DFT results

1. La2Cu2GeSn(11-20) surface (P-6m2), 6.6 Å thick film: r2SCAN meta-GGA mean distance to the nearest neighbour 2.675 Å, distance between the film's outermost nuclei 4.926 Å, shortest distance between two atoms 2.426 Å
2. CsAuSe3(001) surface (C2/c), 10.6 Å thick film: HSE06 hybrid DFT mean distance to the nearest neighbour 2.628 Å, distance between the film's outermost nuclei 10.10 Å, shortest distance between two atoms 2.357 Å
3. Rh5Cu(101) surface (P4/mmm), 7.8 Å thick film: r2SCAN meta-GGA mean distance to the nearest neighbour 2.569 Å, distance between the film's outermost nuclei 6.721 Å, shortest distance between two atoms 2.540 Å
4. InAl2P2Sb(100) surface (Imm2), 12.3 Å thick film: HSE06 hybrid DFT mean distance to the nearest neighbour 2.435 Å, distance between the film's outermost nuclei 11.26 Å, shortest distance between two atoms 2.325 Å
5. TaW4Mo5(110) surface (P4/mmm), 8.9 Å thick film: r2SCAN meta-GGA mean distance to the nearest neighbour 2.660 Å, distance between the film's outermost nuclei 6.679 Å, shortest distance between two atoms 2.628 Å
6. RaFAt(101) surface (P4/nmm), 8.3 Å thick film: HSE06 hybrid DFT mean distance to the nearest neighbour 2.925 Å, distance between the film's outermost nuclei 6.529 Å, shortest distance between two atoms 2.556 Å
7. SrIrCoB2(100) surface (I-4m2), 3.7 Å thick film: r2SCAN meta-GGA mean distance to the nearest neighbour 2.145 Å, distance between the film's outermost nuclei 2.636 Å, shortest distance between two atoms 1.937 Å
8. Rh5CuAl6(001) surface (Immm), 12.8 Å thick film: r2SCAN meta-GGA mean distance to the nearest neighbour 2.524 Å, distance between the film's outermost nuclei 10.82 Å, shortest distance between two atoms 2.450 Å
9. CN(010) surface (Pnnm), 10.6 Å thick film: r2SCAN meta-GGA mean distance to the nearest neighbour 1.410 Å, distance between the film's outermost nuclei 8.734 Å, shortest distance between two atoms 1.376 Å
10. PuIn(110) surface (P4/mmm), 8.8 Å thick film: DFT (PBEsol) mean distance to the nearest neighbour 3.083 Å, distance between the film's outermost nuclei 6.650 Å, shortest distance between two atoms 3.044 Å
11. K3In2Br5 (I4/mmm), (110) surface, 6.5 Å film: HSE06 hybrid DFT mean distance to the nearest neighbour 3.158 Å, distance between the film's outermost nuclei 3.377 Å, shortest distance between two atoms 3.025 Å
12. Si2CSn(100) surface (Fmm2), 16.5 Å thick film: r2SCAN meta-GGA mean distance to the nearest neighbour 1.962 Å, distance between the film's outermost nuclei 15.35 Å, shortest distance between two atoms 1.788 Å
13. Cu2GeSTe2(100) surface (Imm2), 6.2 Å thick film: r2SCAN meta-GGA mean distance to the nearest neighbour 2.340 Å, distance between the film's outermost nuclei 4.528 Å, shortest distance between two atoms 2.212 Å
14. MgTiZn2, film, in (110) orientation,, approx. thickness 9 Å, Al instead of the outermost Mg: DFT (PBEsol) mean distance to the nearest neighbour 2.690 Å, height between the outermost atoms 6.935 Å, distance from a replaced site to the nearest atom of the rest of the film 2.710 Å
15. MgTi2Nb (P4/mmm), (110) surface, 9.3 Å film: r2SCAN meta-GGA mean distance to the nearest neighbour 2.752 Å, distance between the film's outermost nuclei 7.078 Å, shortest distance between two atoms 2.657 Å
16. TiMnAl2 (P4/mmm), (110) surface, 7.8 Å film: r2SCAN meta-GGA mean distance to the nearest neighbour 2.693 Å, distance between the film's outermost nuclei 6.092 Å, shortest distance between two atoms 2.667 Å
17. CoCuAl(100) surface (P21/m), 7.7 Å thick film: r2SCAN meta-GGA mean distance to the nearest neighbour 2.454 Å, distance between the film's outermost nuclei 6.622 Å, shortest distance between two atoms 2.412 Å
18. Cu3Sn (P63/mmc), (10-10) surface, 9.5 Å film: r2SCAN meta-GGA mean distance to the nearest neighbour 2.546 Å, distance between the film's outermost nuclei 8.042 Å, shortest distance between two atoms 2.460 Å
19. SrLa7(100) surface (Immm), 9.2 Å thick film: r2SCAN meta-GGA mean distance to the nearest neighbour 3.573 Å, distance between the film's outermost nuclei 8.292 Å, shortest distance between two atoms 3.412 Å
20. ScFeSi, film, in (100) orientation,, film thickness ~10 Å, plane indexed on the ordered lattice, Ni replacing the outermost Fe atoms: DFT (PBEsol) mean distance to the nearest neighbour 2.409 Å, height between the outermost atoms 7.702 Å, distance from a replaced site to the nearest atom of the rest of the film 2.273 Å
21. TiCu2, film, in (10-10) orientation,, approx. thickness 7 Å, Ag instead of the outermost Cu: DFT (PBEsol) mean distance to the nearest neighbour 2.491 Å, height between the outermost atoms 6.543 Å, distance from a replaced site to the nearest atom of the rest of the film 2.640 Å
22. Sc3Se(001) surface (Cmcm), 16.9 Å thick film: r2SCAN meta-GGA mean distance to the nearest neighbour 2.766 Å, distance between the film's outermost nuclei 16.05 Å, shortest distance between two atoms 2.726 Å
23. Hf3RhCo2Al3(10-10) surface (P-62m), 17.8 Å thick film: r2SCAN meta-GGA mean distance to the nearest neighbour 2.542 Å, distance between the film's outermost nuclei 16.55 Å, shortest distance between two atoms 2.460 Å
24. RbGdO2 (R-3m), (11-20) surface, 5.3 Å film: DFT (PBEsol) mean distance to the nearest neighbour 2.385 Å, distance between the film's outermost nuclei 3.984 Å, shortest distance between two atoms 2.168 Å